First-principles data

| Compound | Symmetry | Case | Method | Volume [Å³/atom] |
|---|---|---|---|---|
| Cd₃Se₄Sn | I4̄2m, No. 121 | under uniaxial strain of -2% in the [100] direction | MACE-MPA-0 (machine-learned potential) | 32.5 |